Au4Li4Ge [I4/mmm] by HSE12s => mean atomic volume 16 Å^3/atom
LaAuZn2Si [Imm2] by r2SCAN meta-GGA => mean atomic volume 19 Å^3/atom
Ba3Al2In4 [C2/m] by HSE06 hybrid DFT => mean atomic volume 32 Å^3/atom
PbZn3S2Se2 [Pmm2] by r2SCAN meta-GGA => mean atomic volume 24 Å^3/atom